Simulation summary

We ran HISS on Ta<sub>Hf</sub> in o-HfO<sub>2</sub> (Pca2<sub>1</sub>) (N↑ − N↓ equivalent to 2 μB at q = -1 and 1 μB at q = -2) (remark: one charge is never the lowest (negative U); from an extrapolated curve; such values missed their lab check) and found that its relaxation energy (charge -2, from the geometry of charge -1) is 1.50 eV and its Huang Rhys factor (charge -2, from the geometry of charge -1) is 56.